Computed values

## clean Ru(0001) compared with amorphous SiO2 with an OH density of 4.1 nm⁻², initial uptake of RuO4 after the inhibitor butyl(dimethylamino)dimethylsilane (100 Pa; a layer with a one-molecule gap in each cell wherever it stays), at 10 Pa precursor
transition-state theory on rev-vdW-DF2//r²SCAN+rVV10 (no better than guessing on published processes) results
remark: this method missed its lab check on sticking probabilities; first steps on ideal surfaces, not a film's selectivity; one patch of a glass that a learned potential made; the slab has a lower form; this approach missed its lab check on selectivity; uptake on Ru(0001) may be too high; uptake on SiO2 may be too high
log10 of the uptake rate on Ru(0001) over that on SiO2 (150 °C): 10.9
log10 of the uptake rate on Ru(0001) over that on SiO2 (250 °C): 9.8